First-principles data

formula & symmetry & method & result & lab value \\
\hline
cubic SiGeC4N8 & P-43m, no. 215 & HSE06 hybrid DFT & theoretical density 1.415 g cm⁻³; nearest-neighbor distance averaged over all atoms 1.273 angstrom; lattice constant a 6.740 angstrom; average distance between Si and its 4 nearest neighbours 1.674 angstrom & - \\
Zr12AlGaO2 & R-3 & r2SCAN meta-GGA & theoretical density 6.429 g cm⁻³; nearest-neighbor distance averaged over all atoms 2.370 angstrom; lattice constant a 8.476 angstrom; c lattice constant 15.24 angstrom; average distance between Al and its 12 nearest neighbours 3.137 angstrom; average distance between Ga and its 12 nearest neighbours 3.135 angstrom & - \\
α-quartz GeO2 & P3221, no. 154 & r2SCAN meta-GGA & theoretical density 4.257 g cm⁻³; nearest-neighbor distance averaged over all atoms 1.746 angstrom; lattice constant a 4.989 angstrom; c lattice constant 5.681 angstrom; average distance between Ge and its 4 nearest neighbours 1.749 angstrom & density 4.228 g/cm³ (hexagonal, α-quartz type), a = 4.987, c = 5.652 Å (α-quartz type, 299 K) \\
monoclinic Hg2Zn3SeS3Te & Pm, no. 6 & r2SCAN meta-GGA & theoretical density 6.097 g cm⁻³; nearest-neighbor distance averaged over all atoms 2.438 angstrom; lattice constant a 7.088 angstrom; b-axis lattice constant 4.102 angstrom; c lattice constant 17.03 angstrom; conventional-cell β 97.99 degrees & - \\
cubic PbGa2O4 & Fd-3m, no. 227 & HSE06 hybrid DFT & theoretical density 7.657 g cm⁻³; nearest-neighbor distance averaged over all atoms 2.083 angstrom; lattice constant a 8.931 angstrom; average distance between Ga and its 6 nearest neighbours 2.048 angstrom & - \\
orthorhombic Mg3Te2Se & Immm, no. 71 & HSE06 hybrid DFT & theoretical density 4.660 g cm⁻³; nearest-neighbor distance averaged over all atoms 2.828 angstrom; average distance between Se and its 6 nearest neighbours 2.802 angstrom; average distance between Te and its 6 nearest neighbours 2.941 angstrom & - \\
tetragonal Zr2CoNiBi2 & P-4m2, no. 115 & r2SCAN meta-GGA & theoretical density 9.952 g cm⁻³; nearest-neighbor distance averaged over all atoms 2.671 angstrom; average distance between Ni and its 8 nearest neighbours 2.699 angstrom; average distance between Co and its 8 nearest neighbours 2.680 angstrom & - \\
monoclinic Ga2Se2S3 & Cm, no. 8 & HSE06 hybrid DFT & theoretical density 3.943 g cm⁻³; lattice constant a 10.22 angstrom; b-axis lattice constant 6.255 angstrom; c lattice constant 7.205 angstrom; conventional-cell β 134.0 degrees; average distance between Se and its 3 nearest neighbours 2.497 angstrom & - \\